DFT results

crystal  theory  remark  electronic contribution to the film's out-of-plane dielectric constant
Cmc21 Si2N2O(110) on Im-3m Mo(100)  r²SCAN+rVV10  this method missed its lab check  3.20
P42/mnm MgF2(110) on Fm-3m NbN(100)  r²SCAN+rVV10  this method missed its lab check  1.96
film of ZrO2(110) (Fm-3m) (distorted by relaxation) on Au(110) (Fm-3m)  r²SCAN+rVV10  this method missed its lab check  5.02
film of HfSiO4(101) (I4_1/amd) on monolayer MoS2  r²SCAN+rVV10  this method missed its lab check  3.77
film of AlGaN2(100) (Pmc2_1) on MoN(11-20) (P6_3mc)  r²SCAN+rVV10  this method missed its lab check  4.76
film of ZrO2(100) (Pca2_1) on MoO2(001) (P4_2/mnm)  r²SCAN+rVV10  this method missed its lab check  4.90
film of HfO2(110) (Fm-3m) (distorted by relaxation) on RuO2(100) (P4_2/mnm)  r²SCAN+rVV10  this method missed its lab check  4.85
film of ZrO2(101) (P4_2/nmc) on Rh(111) (Fm-3m)  r²SCAN+rVV10  this method missed its lab check  5.12
P-3m1 Ca(OH)2(0001) on Fm-3m CoSi2(111)  r²SCAN+rVV10  this method missed its lab check  2.49
film of C(110) (Fd-3m) on RuO2(100) (P4_2/mnm), which rearranged  r²SCAN+rVV10  this method missed its lab check  5.92
film of HfZrO4(102) (P2_1) on Au(111) (Fm-3m)  r²SCAN+rVV10  this method missed its lab check  4.87
R-3c AlF3(11-20) on Fm-3m Ag(110)  r²SCAN+rVV10  carriers leaked into the film; this method missed its lab check  2.00
film of SiO2(101) (P4_12_12) on monolayer WS2  r²SCAN+rVV10  this method missed its lab check  2.25
R-3c Ga2O3(0001) on P4/mmm TiAl(101)  r²SCAN+rVV10  carriers leaked into the film; this method missed its lab check  3.98
P41212 SiO2(001) on Im-3m Mo(100)  r²SCAN+rVV10  this method missed its lab check  2.25
film of CaF2(111) (Fm-3m) on Co(0001) (P6_3/mmc)  r²SCAN+rVV10  this method missed its lab check  2.21
P21/c HfO2(10-1) on Fm-3m Pt(100)  r²SCAN+rVV10  this method missed its lab check  4.43
Fm-3m BaF2(111) on P63/mmc Co(0001)  r²SCAN+rVV10  this method missed its lab check  2.30
film of CaF2(110) (Fm-3m) on ZrN(100) (Fm-3m)  r²SCAN+rVV10  carriers leaked into the film; this method missed its lab check  2.21
film of Ga2O3(0001) (R-3c) on Co(0001) (P6_3/mmc)  r²SCAN+rVV10  this method missed its lab check  3.94
epitaxial HfO2 on Si(001), with 2 added O atoms  r²SCAN+rVV10  not checked against measurements  4.51
film of ZrO2(101) (P4_2/nmc) on Al(111) (Fm-3m)  r²SCAN+rVV10  this method missed its lab check  5.12
film of BN(0001) (P6_3/mmc) on TaN(100) (Fm-3m), which rearranged  r²SCAN+rVV10  this method missed its lab check  2.74
film of La2O3(01-11) (P-3m1) (distorted by relaxation) on FeCo(110) (Pm-3m)  r²SCAN+rVV10  this method missed its lab check  4.50
film of La2O3(110) (Ia-3) on Mo(110) (Im-3m)  r²SCAN+rVV10  this method missed its lab check  4.04
film of ZnGa2O4(100) (Fd-3m) on Ir(100) (Fm-3m)  r²SCAN+rVV10  this method missed its lab check  3.89
film of BeO(11-20) (P6_3mc) on W(100) (Im-3m)  r²SCAN+rVV10  this method missed its lab check  2.95
film of AlN(11-20) (P6_3mc) on MoO2(100) (P4_2/mnm)  r²SCAN+rVV10  this method missed its lab check  4.20
film of AlGaN2(100) (Pmc2_1) on CoSi2(110) (Fm-3m), which rearranged  r²SCAN+rVV10  this method missed its lab check  4.76
P63/mmc BN(0001) on Fm-3m TiN(100)  r²SCAN+rVV10  this method missed its lab check  2.73
film of Ga2O3(0001) (R-3c) on Ni(111) (Fm-3m)  r²SCAN+rVV10  this method missed its lab check  3.95
film of YAlO3(100) (Pnma) on Ag(110) (Fm-3m)  r²SCAN+rVV10  this method missed its lab check  3.88